Simulation summary

| Formula | Space group | System | Functional | Length of lattice vector a [Å] | c [Å] | Mean dopant–neighbour distance over the 3 closest atoms [Å] | Volumetric strain based on volume per atom [%] |
|---|---|---|---|---|---|---|---|
| trigonal ordered NbS0.75Se1.25 | P3m1, #156 | Cl substitutional on Se (ClSe) (site 5 of 5), 1 out of 15 | PBE+D3(BJ) | 3.371 | 23.96 | 2.536 | 0.210 |